DFT results

| compound | space group | case | theory | remark | result |
|---|---|---|---|---|---|
| 4H-SiC | - | Ca-on-Si substitution, 4H polytype, charge -1, spin 1/2, on the quasi-cubic site of Si, about Cs symmetry, nucleus: C with 4 Si at 1.87 to 1.90 Å, 2.73 Å from the atom with the most spin, mean of 2 alike | HSE06 hybrid DFT | - | isotropic HFCC for ¹³C 16.5 MHz; axial component b of the carbon-13 hyperfine tensor (A∥ = a + 2b) 6.35 MHz; site spin magnetisation (Voronoi-cell integration) 0.055 electrons; s-projected spin magnetization within the atom's PAW sphere 0.004 electrons; p-projected spin magnetization within the atom's PAW sphere 0.033 electrons |
| C | Fd-3m | complex formed by substitutional N and substitutional S, charge 0, spin 1/2, about Cs symmetry, nucleus: C with 4 C at 1.54 to 1.56 Å, 2.47 Å from the atom with the most spin, mean of 2 alike | DD-PBE0 on HSE06 geometries | this charge is never the stable one | isotropic HFCC for ¹³C 51.1 MHz; axial component b of the carbon-13 hyperfine tensor (A∥ = a + 2b) 0.48 MHz; site spin magnetisation (Voronoi-cell integration) 0.024 electrons |